Computed values

formula & symmetry & case & theory & solar-to-electric conversion efficiency [%] & V$_{oc}$ under sunlight [V] & short-circuit current density J$_{sc}$ normalized to solar irradiance [mA/W] & FF under sunlight [%] \\
\hline
rhombohedral In$_{12}$AlP$_{13}$ & R3 & light: sun, lifetime: 1, gap: HSE06, bands: semilocal & a photovoltaic cell's simulation (drift-diffusion, with HSE06's gap and AMSET on r²SCAN's bands) & 19.2 & 0.89 & 267 & 80 \\